First-principles data

At the r2SCAN+rVV10 level, dicobalt hexacarbonyl tert-butylacetylene adsorbed on methylated a-SiO2 representing SiOCH, with surface densities of 2.8 nm⁻² for Si-CH3 and 1.4 nm⁻² for OH (1.45 nm² cell) (remark: one patch of a glass that a learned potential made; the slab may have a lower form) shows a shortest distance from the molecule's Co to the surface's H of 2.62 Å and a net Bader charge of the adsorbed molecule of 0.02 e.